DFT results

Crystal & Symmetry & Functional & Mean distance from the K site to its 7 nearest neighbours [Å] \\
\hline
RbKCuP & P21/m & HSE06 & 3.450 \\